formula  symmetry  functional  volume [Å^3/atom]
Mg2Zn2NiO5  R-3m  r2SCAN+U  9.4
Mn3Co2Si  No. 227  r²SCAN  12.3